Simulation summary

[DFT-PBEsol] TaZrN3 (100) surface (space group Pnma), film thickness 5.7 Å: E_vac − E_CBM = 4.40 eV